Task: estimate the r2SCAN+rVV10 on rescaled rev-vdW-DF2 geometries result for the Al-terminated Al₃Ta(110) slab with Hf substituted at one Al site 1.1 Å below the surface (remark: the same calculation in rev-vdW-DF2 missed its lab check on pure metals).
Answer: energy to replace one aluminum atom with hafnium using the elemental solids as reservoirs 0.75 eV and E_seg (vs. equivalent site 4.0 Å deep, negative when this site is preferred) -0.02 eV

Q: What does harmonic transition-state theory on r2SCAN+rVV10//rev-vdW-DF2 give for the reaction CHCHCHCHCCHC* + O* → CHCCHCHCCHC* + OH* on Ru(10-11) (remark: the same calculation in rev-vdW-DF2 missed its lab check on barriers)?
A: The log10 of the forward rate coefficient in s⁻¹ per surface site at 200 °C, for unit coverages of the reactants is -1.2, the log10 of the forward rate coefficient in s⁻¹ per surface site at 300 °C, for unit coverages of the reactants is 1.4, the log10 of the forward rate coefficient in s⁻¹ per surface site at 400 °C, for unit coverages of the reactants is 3.2 and the log10 kb (s⁻¹ per site, unit coverages) at 300 °C is 1.3.

Task: estimate the rev-vdW-DF2 result for AlHF2 adsorbed on Rh(111) (remark: a bond is so stretched that an adsorbate may be little more than its pieces).
Answer: ΔZPE of adsorption 0.01 eV, Bader charge on the adsorbate (net) 0.42 e, ΔΦ upon adsorption (1 adsorbate per 1.01 nm²) 0.67 eV and wavenumber of the stiffest harmonic adsorbate mode 1851 1/cm

Q: What does DD-r2SCAN give for a tellurium-for-oxygen substitution in monoclinic zirconium dioxide (on the O site with 3 Zr neighbours at a mean 2.09 Å, net spin 0 μB at charge +8 and 1 μB at charge +7) (remark: it has rearranged away from the named sites; one charge is never the lowest (negative U); an unsure charge correction; such values missed their lab check)?
A: The lattice relaxation energy in charge state +8, starting from the relaxed structure of charge state +7 is 2.26 eV and the lattice relaxation energy in charge state +7, starting from the relaxed structure of charge state +8 is 2.36 eV.

Q: What does r²SCAN give for a vacant oxygen site paired with a hydrogen interstitial in α-aluminum oxide (charge -3, atom: O with 3 Al at 1.75 to 1.84 Å, 2.9 Å from the defect) (remark: leaves out electrons in basins with no nucleus)?
A: The ground-state q_Bader(O) is -1.67 e and the O Bader charge variation ΔQ with respect to the perfect lattice is 0.00 e.

Task: estimate the HSE06 on r2SCAN+rVV10 geometries result for Zn+Zr co-substituted rocksalt GaN (cation-site fractions: 25% Zn, 25% Zr) (stress-free, one quasi-random Ga24Zn12Zr12N48 cell) (remark: not checked against measurements).
Answer: valence band top measured from that of the wurtzite phase, using anion alignment -0.05 eV and conduction-band offset relative to the wurtzite phase, aligned at the anions -0.07 eV

Task: estimate the rev-vdW-DF2 result for CH₃NCH adsorbed on the Mo(110) surface.
Answer: Bader charge on the adsorbate (net) -1.00 e, ΔΦ upon adsorption (1 adsorbate per 1.12 nm²) -0.60 eV and wavenumber of the stiffest harmonic adsorbate mode 3005 1/cm

Task: estimate the transition-state theory on optB88-vdW//r2SCAN+rVV10 result for the reaction [S]* + HfCl4 → Cl* + [S]HfCl3* at a full inhibitor layer of benzenethiol (bound by PhSH → C6H5* + S* + ½ H2; 2.0 per nm²) on bare tungsten(110) (1.48 nm² cell, gas at 10 Pa) (remark: not checked against measurements; the product can fall back, so it assumes a further step that takes 1 s; with estimated vibrations).
Answer: log10 of net reaction events per site per second at 150 °C, disregarding competing reactions -3.0, log10 of net reaction events per site per second at 250 °C, disregarding competing reactions -4.9 and log10 of net reaction events per site per second at 350 °C, disregarding competing reactions -6.3

Task: estimate the ωB97M-V//ωB97X-D3(BJ) result for gaseous TaCl2Br (name: bromodichlorotantalum).
Answer: Ta 5d character of the added electron's orbital in the geometry-optimised anion 83 %, Cl 3p character of the added electron's orbital in the geometry-optimised anion 12 %, weight of the relaxed anion's excess-electron orbital outside the span of the occupied free-atom shells 5 % and RMS radius of the excess-electron orbital in the relaxed anion 1.5 angstrom

Task: estimate the r2SCAN+rVV10 result for wurtzite AlN with 16.7% Nd on the cation sublattice (stress-free, one quasi-random Al40Nd8N48 cell, single domain) (remark: not checked against measurements).
Answer: elastic constant C11 301 GPa, elastic constant C12 135 GPa, elastic constant C13 109 GPa, elastic constant C33 311 GPa and elastic constant C44 85 GPa

Task: estimate the optB88-vdW//rev-vdW-DF2 result for the reaction Ir(CH₂CHCH₂)(CO)₃* → Ir(CH₂CHCH₂)(CO)₂* + CO* on Si-terminated IrSi(011) (axes b < a < c) (remark: this method puts whole depositions too far uphill).
Answer: energy of reaction with all species adsorbed separately -0.65 eV

Q: What does LAK on r2SCAN geometries give for an O atom (of a hydroxyl; neighbours In at 2.17 Å (which has 6 O), In at 2.24 Å (6 O), In at 2.28 Å (6 O); H at 0.988 Å; 0.99 Å from the defect) at interstitial H (charge +1; as a hydroxyl; nearest metals In at 2.3 Å, Ga at 2.6 Å, In at 2.6 Å, In at 2.7 Å and Ga at 2.9 Å) in amorphous In-Ga-Zn oxide (In:Ga:Zn = 2:2:1) (remark: such values missed their lab check; a learned potential made the glass)?
A: The ¹⁷O quadrupolar coupling constant C_Q is -4.73 MHz and the asymmetry parameter of the nuclear quadrupole interaction is 0.58.

Task: estimate the HSE06 on r2SCAN geometries result for an In atom (with a share of the trapped electrons; neighbours O at 2.13, 2.14, 2.14 and 2.21 Å; nearest metal Zn at 2.66 Å; 2.18 Å from the defect) at an O vacancy (charge 0; the missing O was bonded to 1 In and 3 Zn; nearest metals Zn at 1.6 Å, Zn at 1.7 Å, In at 2.2 Å, Zn at 2.6 Å and Zn at 3.1 Å) in amorphous oxide of In and Zn in the atomic ratio 1:5 (remark: such values missed their lab check, which had only other elements; a learned potential made the glass; the sign means little, as η is near 1).
Answer: ¹¹⁵In C_Q 135 MHz and asymmetry parameter of the nuclear quadrupole interaction 0.98

Q: What does HSE06-D3(BJ)//r2SCAN+rVV10 give for the reaction GaCl2* + F* + HCl(g) → GaCl3* + HF(g) at a top Ga atom (originally bonded to 5 F) on GaF₃(011̄2) (5-fold-coordinated site) (2.01 nm² cell) (remark: not checked against measurements; a state may be metastable)?
A: The ligand-uptake reaction energy is 0.48 eV.

Q: What does GGA-PBEsol give for Ag6/Al(111) (unreacted with the surface) (remark: the same calculation in r2SCAN+rVV10 missed its lab check; a larger cell may hold a lower, longer shape)?
A: The energy of the heaped or upright form less the flat-lying form is 0.42 eV.

Task: estimate the LAK on r2SCAN geometries result for an O atom (bonded to 1 In and 3 Zn at 1.97 to 2.12 Å) in melt-quenched amorphous InGaZnO₄ (quench rate 3 K/ps) (defect-free, quenched sample 1) (remark: such values missed their lab check; a learned potential made the glass).
Answer: ¹⁷O quadrupolar coupling constant C_Q 2.48 MHz

Q: What does r2SCAN on r2SCAN+rVV10 geometries give for Zr on the Al site at the 180° domain boundary on the (213̄0) plane in wurtzite AlN (an IDB* with a kink every 2½ cells, whose step moves those kinks, charge +1, one defect per 82 Å² of wall) (remark: not checked against measurements; uncorrected for its images' field, which can attract the wall)?
A: The migration barrier for the domain-wall step through the defect, easier direction is 0.712 eV, the ΔE‡ of the domain-wall step through the defect, harder direction is 0.724 eV, the Ea for domain-wall motion past the defect (overall, easy direction) is 1.107 eV and the overall DW propagation barrier across the defect site (harder direction) is 1.109 eV.

Task: estimate the r2SCAN ΔSCF on r2SCAN+rVV10 geometries result for an O atom (in OH; bonded to H, and to Si of the surface; donating an H bond to O) of reacted H2O2 (split into CH4O (with CH3 from the slab, with no bond to the surface) and OH (on Si)) on α-cristobalite SiO₂(101) surface with 2.4 OSi(CH3)3 and 2.4 OH groups per nm² (coverage 0.61 per nm²) (remark: its lab check passed, but had no case like this; one of several forms of this termination; other products may be lower).
Answer: BE(O 1s) relative to E_vac of the surface prior to adsorption (single-line experimental calibration) 536.25 eV, ΔEB(O 1s) relative to the substrate line -1.02 eV, initial-state component of the O 1s binding energy shift with respect to the substrate line -1.29 eV and final-state (screening) contribution to the O 1s binding energy shift from the substrate line 0.27 eV

Task: estimate the CCSD(T)//ωB97X-D3(BJ) result for the gas-phase dissociative electron attachment e⁻ + MoOCl(OMe) → MoO(OMe) + Cl⁻ (remark: not checked against measurements; some of this molecule's thresholds have a large triples correction).
Answer: 0 K thermochemical limit for the reaction 0.74 eV

Q: What does HSE06 + a hydrogenic model with r2SCAN's band mass give for a copper-for-germanium substitution in zinc-blende Ge₀.₅Si₀.₅ (remark: less sure for a partly filled d or f shell; this method missed its lab check)?
A: The charge-state transition level (0/1-) referenced to the VBM is 0.03 eV and the charge-state transition level (0/1-) under the CBM is 1.06 eV.

Q: What does GGA-PBEsol give for one adsorbed Rh atom on the bare (100) surface of ZrN (unreacted with the surface) (remark: the same calculation in r2SCAN+rVV10 missed its lab check)?
A: The energy gain on adsorption of an isolated atom, E(slab) + E(free atom) − E(adatom/slab) is 5.23 eV.

Q: What does PBE0-D3(BJ)//ωB97X-D3(BJ) give for the gas-phase dissociative ionization e⁻ + As(OEt)2 → As(OEt)⁺ + OEt + 2 e⁻ (remark: not checked against measurements; a structure keeps a stray imaginary mode)?
A: The 0 K thermochemical limit for the reaction is 10.73 eV.

Task: estimate the r2SCAN with HSE06 band edges result for a sodium-for-boron substitution in cubic boron arsenide (with the pure elements as reservoirs) (remark: not converged with the cell's size; not checked against measurements).
Answer: defect formation energy at mid-gap 4.67 eV and q minimizing the formation energy E_f(q) at EF = Eg/2 above the VBM 0.00 e

Q: What does PBEsol on r2SCAN+rVV10 geometries give for a free-standing (100) slab of tetragonal (P42/nmc) HfO₂ with 8 cation layers (indexed on a 3.6 × 3.6 × 5.2 Å cell, with 5 H2O taken up on each face per 37 Å² cell) (remark: not checked against measurements; it may have no barrier to the lower form; only metastable)?
A: The total energy referenced to the bulk monoclinic (P21/c) crystal and isolated H₂O molecules at T = 0 K is -130.5 meV per cation.